First-principles data

At the HSE06 + SOC level, InAs0.375P0.625/InAs on GaP0.0625Sb0.9375(001) shows an electron barrier from the first layer into the second of -0.288 eV, a hole barrier from the first layer into the second of -0.174 eV, a computed first layer's gap of 0.764 eV and a computed second layer's gap of 0.302 eV.